Computed values

NbAs₂ (space group C2/m), Cu incorporated on the As sublattice (8-fold site), 1 out of 24 by MACE-MPA-0 (machine-learned potential) -> substitutional energy 2.4 eV
Sn₂AuLa₅ (space group Pbam), Ge incorporated on the Sn sublattice, 1 out of 8 by r2SCAN -> substitutional energy 0.1 eV
Au₂Nb (space group P6/mmm), Y incorporated on the Nb sublattice, 1 out of 9 by r2SCAN (remark: doubtful) -> substitutional energy -1.9 eV
ordered Zr₀.₂₅Ti₀.₇₅N (space group Pmmm), Bi incorporated on the Ti sublattice (site 1 of 2), 1 out of 12 by SCAN+rVV10 (remark: doubtful: it includes the strain energy of another functional's geometry) -> substitutional energy 8.6 eV
AuKRbP (space group Ama2), Si incorporated on the P sublattice, 1 out of 8 by TM (remark: doubtful: it includes the strain energy of another functional's geometry) -> substitutional energy 1.7 eV
Rb2MnCl4 (space group I4/mmm), O substituting for Cl (next to 1 Mn), 1 in 16 by r2SCAN -> substitutional energy 1.6 eV
NaIrPb2O6 (space group R3), V substituting for Pb (site 1 of 2), 1 in 6 by r2SCAN (remark: doubtful) -> substitutional energy -4.1 eV
ReUB₄ (space group Cmmm), Nb incorporated on the U sublattice, 1 out of 4 by r2SCAN -> substitutional energy 1.4 eV
Cs2AuBi (space group Cmcm), Te substituting for Bi, 1 in 8 by LDA (remark: doubtful: it includes the strain energy of another functional's geometry) -> substitutional energy -0.4 eV
HgAl2S4 (space group I-4), Zn substituting for Al (site 2 of 2), 1 in 16 by MACE-MPA-0+D3(BJ) (machine-learned potential) -> substitutional energy 1.7 eV
NiYP₂ (space group I4̄m2), Te incorporated on the P sublattice, 1 out of 18 by r2SCAN -> substitutional energy 1.1 eV
VHfSi₂O₇ (space group C2), Se incorporated on the O sublattice (site 1 of 4), 1 out of 21 by r2SCAN (remark: doubtful) -> substitutional energy 5.7 eV
HfZr2B6 (space group P6/mmm), Ta substituting for Zr, 1 in 12 by HSE06 -> substitutional energy 1.0 eV
Al₂TaSr₃O₉ (space group P3̄m1), Ge incorporated on the Al sublattice, 1 out of 6 by HSE06 -> substitutional energy 1.1 eV
Sb2Te3 (space group Fdd2), Sn substituting for Sb, 1 in 12 by PBEsol (remark: doubtful) -> substitutional energy -0.3 eV
omega-phase Ti, substitutional Re impurity (11-fold site), 1 out of 36 by PBEsol -> substitutional energy -0.3 eV